First-principles data

| compound | space group | functional | density [g/cm³] | mean distance to the nearest neighbour [Å] | lattice constant a [Å] | shortest distance from Ag to another atom [Å] |
|---|---|---|---|---|---|---|
| AgAl3 | Pm-3m | GGA-PBE | 4.625 | 2.883 | 4.077 | 2.883 |